rhombohedral Hf$_2$Ti$_2$C$_3$N [R$\bar{3}$m], neutral Hf vacancy, 32-atom cell, from the pure elements; HSE06 (remark: doubtful: it includes the strain energy of another functional's geometry); defect formation energy: 9.13 eV